CrWMo2O12 in P1 / PBE+U (remark: doubtful: the cell and its end members may not have kept one structure) / energy of mixing from WMoO6 and CrMoO6 in the P21 structure: 30.16 meV/atom